Zr2TiIr3 [Immm] by DFT (r2SCAN) -> orbital-resolved DOS at E_F for Zr 4d (eV⁻¹ per Zr atom) 0.31, orbital-resolved DOS at E_F for Ti 3d (eV⁻¹ per Ti atom) 0.33, orbital-resolved DOS at E_F for Ir 5d (eV⁻¹ per Ir atom) 0.14
SnPtSr₂ [P2₁/m, monoclinic] by DFT (r2SCAN) -> orbital-resolved DOS at E_F for Sr 4d (eV⁻¹ per Sr atom) 0.13, orbital-resolved DOS at E_F for Pt 5d (eV⁻¹ per Pt atom) 0.13, orbital-resolved DOS at E_F for Sn 5s (eV⁻¹ per Sn atom) 0.006, orbital-resolved DOS at E_F for Sn 5p (eV⁻¹ per Sn atom) 0.38
InTiZrSc [P4/nmm, tetragonal] by DFT (r2SCAN) -> orbital-resolved DOS at E_F for Sc 3d (eV⁻¹ per Sc atom) 0.99, orbital-resolved DOS at E_F for Zr 4d (eV⁻¹ per Zr atom) 0.74, orbital-resolved DOS at E_F for Ti 3d (eV⁻¹ per Ti atom) 1.07, orbital-resolved DOS at E_F for In 5s (eV⁻¹ per In atom) 0.017, orbital-resolved DOS at E_F for In 5p (eV⁻¹ per In atom) 0.23
B2 ScRh [Pm-3m] by DFT (r2SCAN) -> orbital-resolved DOS at E_F for Sc 3d (eV⁻¹ per Sc atom) 0.20, orbital-resolved DOS at E_F for Rh 4d (eV⁻¹ per Rh atom) 0.22